{"formula": "rhombohedral AgNa₄Br₅", "sg": "R3̄m", "xc": "HSE06 hybrid DFT", "theoretical least direct gap [eV]": 3.99}
{"formula": "LaRhTe", "sg": "P213", "xc": "r2SCAN meta-GGA", "theoretical least direct gap [eV]": 0.19}
{"formula": "orthorhombic InPd₂", "sg": "Pnma", "xc": "r2SCAN meta-GGA", "bulk modulus [GPa]": 146}
{"formula": "Li4CuZnO4", "sg": "Pmm2", "xc": "r2SCAN meta-GGA", "energy of formation [eV per atom]": -1.66}